compound	symmetry	theory	mean distance from Ni to its nearest neighbour [Å]
Nb6Fe2CuNi	Fmm2	r2SCAN meta-GGA	2.228